Calculated properties

| compound | symmetry | system | method | remark | formation energy [eV] |
|---|---|---|---|---|---|
| MgTiPtPd | F-43m | neutral Pt<sub>Pd</sub> center, 32-atom cell, from the pure elements | r²SCAN | - | -0.53 |
| YCrPt<sub>6</sub> | P4/mmm | neutral V<sub>Pt</sub> center (next to 8 Pt and 4 Y), 32-atom cell, from the pure elements | HSE | doubtful: it includes the strain energy of another functional's geometry | 0.70 |
| Sr<sub>2</sub>SbSnAs | P-1 | neutral V<sub>Sb</sub> center, 30-atom cell, from the pure elements | HSE | doubtful: it includes the strain energy of another functional's geometry | 1.62 |
| MgZrSi<sub>2</sub>O<sub>7</sub> | C2 | neutral Cu<sub>i</sub> center, 33-atom cell, from the pure elements | GGA-PBEsol | - | 4.37 |
| La<sub>2</sub>Au<sub>3</sub>Al<sub>4</sub>Si<sub>2</sub> | Cmmm | neutral La<sub>i</sub> center, 33-atom cell, from the pure elements | r²SCAN | - | 2.64 |
| Ga5Al3Sb8 | Amm2 | neutral Ga vacancy (site 2 of 3), 32-atom cell, from the pure elements | r²SCAN | doubtful | 2.63 |
| Sn<sub>2</sub>Pt<sub>2</sub>S<sub>5</sub>Se<sub>3</sub> | Pm | neutral V<sub>Se</sub> center (site 2 of 3), 24-atom cell, from the pure elements | HSE06+D3(BJ) | doubtful: it includes the strain energy of another functional's geometry | 2.62 |
| MgHfNi4 | F-43m | neutral Hf vacancy, 24-atom cell, from the pure elements | TPSS | doubtful: it includes the strain energy of another functional's geometry | 3.30 |
| Ti6NbBi | Amm2 | neutral Ti vacancy (site 3 of 4), 32-atom cell, from the pure elements | PET-OMat-S (machine-learned potential) | - | 1.59 |
| La2Pt2SbP | P3m1 | neutral Sb-on-P antisite, 24-atom cell, from the pure elements | vdW-DF3-opt1 | doubtful: it includes the strain energy of another functional's geometry | 0.28 |
| Si<sub>5</sub>C<sub>7</sub> | Pm | neutral V<sub>Si</sub> center (site 4 of 5), 24-atom cell, Si-rich | GGA-PBEsol | - | 2.71 |
| TaW2Mo | F-43m | neutral Ta vacancy, 32-atom cell, from the pure elements | HSE | doubtful: it includes the strain energy of another functional's geometry | 5.14 |
| Ca3Ir4Ge4 | I-43m | neutral Ge-on-Ir antisite, 33-atom cell, from the pure elements | optB88-vdW | doubtful: it includes the strain energy of another functional's geometry | 1.75 |
| Ga<sub>6</sub>AlAs<sub>7</sub> | R3 | neutral V<sub>Ga</sub> center (site 2 of 2), 42-atom cell, from the pure elements | r²SCAN+rVV10 | doubtful: it includes the strain energy of another functional's geometry | 3.76 |
| TiSi<sub>4</sub>C<sub>5</sub> | Cm | neutral C<sub>Si</sub> center (site 4 of 4), 30-atom cell, from the pure elements | r²SCAN | - | 4.13 |
| La<sub>3</sub>PdGe<sub>3</sub> | Imm2 | neutral V<sub>Pd</sub> center, 35-atom cell, from the pure elements | PET-OMAD-S (machine-learned potential) | - | 1.74 |
| Ba<sub>2</sub>MnReO<sub>6</sub> | I4/mmm | neutral V<sub>Ba</sub> center, 30-atom cell, from the pure elements | HSE | doubtful: it includes the strain energy of another functional's geometry | 4.75 |
| Mg<sub>3</sub>ScNi<sub>4</sub> | P4/mmm | neutral V<sub>Ni</sub> center (next to 8 Mg and 6 Ni), 32-atom cell, from the pure elements | DFT-LDA | doubtful: it includes the strain energy of another functional's geometry | 0.47 |
| Mg<sub>3</sub>CdSn<sub>2</sub>O<sub>8</sub> | C2/m | neutral V<sub>Mg</sub> center (4-fold site), 28-atom cell, from the pure elements | AM05 | doubtful: it includes the strain energy of another functional's geometry | 8.07 |
| Mg4AuCu | I422 | neutral Au-on-Mg antisite, 48-atom cell, from the pure elements | r²SCAN+SOC | doubtful: it includes the strain energy of another functional's geometry | -0.18 |
| Ta<sub>2</sub>NbW<sub>3</sub> | Cmmm | neutral Nb<sub>W</sub> center (next to 2 Nb and 6 Ta), 36-atom cell, from the pure elements | r²SCAN | - | 0.21 |
| YAlSi | P31m | neutral V<sub>Si</sub> center (next to 3 Al and 6 Y), 27-atom cell, from the pure elements | HSE | doubtful: it includes the strain energy of another functional's geometry | 2.24 |
| Cd<sub>7</sub>HgS<sub>2</sub>Se<sub>6</sub> | P3m1 | neutral Hg<sub>S</sub> center (next to 3 Cd and 1 Hg), 32-atom cell, from the pure elements | SevenNet-0+D3(BJ) (machine-learned potential) | - | 1.98 |
| Ta<sub>4</sub>Mo<sub>3</sub> | R-3m | neutral Mo<sub>Ta</sub> center (site 2 of 2), 28-atom cell, Mo-rich | optB88-vdW | doubtful: it includes the strain energy of another functional's geometry | -0.13 |